{"compound": "bare Ru(0001)", "system": "intact adsorbed HCHO, coverage 0.99 per nm²", "method": "r2SCAN on r2SCAN+rVV10 geometries", "post-adsorption work function φ [eV]": 4.90}
{"compound": "bare TiN(100)", "system": "intact adsorbed HfF4, coverage 0.86 per nm²", "method": "r2SCAN on r2SCAN+rVV10 geometries", "post-adsorption work function φ [eV]": 2.96}
{"compound": "clean RuAl(110) surface", "system": "intact adsorbed AlEt3, coverage 1.00 per nm²", "method": "r2SCAN on r2SCAN+rVV10 geometries", "post-adsorption work function φ [eV]": 4.02}
{"compound": "bare Mo(110) slab", "system": "intact adsorbed OH, coverage 0.89 per nm²", "method": "r2SCAN on r2SCAN+rVV10 geometries", "post-adsorption work function φ [eV]": 4.24}
{"compound": "Ir(111) with one fcc-bound O atom per four top-layer Ir atoms (2×2 periodicity)", "system": "intact adsorbed HCl, coverage 0.98 per nm²", "method": "r2SCAN on r2SCAN+rVV10 geometries", "remark": "at best metastable, as a reacted form is lower", "post-adsorption work function φ [eV]": 5.29}
{"compound": "bare Cu(111)", "system": "reacted ZnCl2 (split into ClZn (on Cu) and Cl (on Cu)), coverage 1.14 per nm²", "method": "r2SCAN on r2SCAN+rVV10 geometries", "remark": "other products may be lower", "post-adsorption work function φ [eV]": 5.90}
{"compound": "CoSi₂(111) (bare, Si-Co-Si termination)", "system": "intact adsorbed pyridine, coverage 0.91 per nm²", "method": "r2SCAN on r2SCAN+rVV10 geometries", "post-adsorption work function φ [eV]": 3.56}
{"compound": "bare NiAl(110)", "system": "intact adsorbed MoF6, coverage 1.08 per nm²", "method": "r2SCAN on r2SCAN+rVV10 geometries", "remark": "partly dissociated, with a bond stretched by over 18%", "post-adsorption work function φ [eV]": 5.88}